Crystal & Space group & Method & Remark & Energy of mixing from CaMgTl2Al and CaAgTl2Al in the I-4m2 structure [meV/atom] \\
\hline
Ag$_{2}$Al$_{3}$Ca$_{3}$MgTl$_{6}$ & F222, #22 & PBEsol & doubtful: the cell and its end members may not have kept one structure & -0.896 \\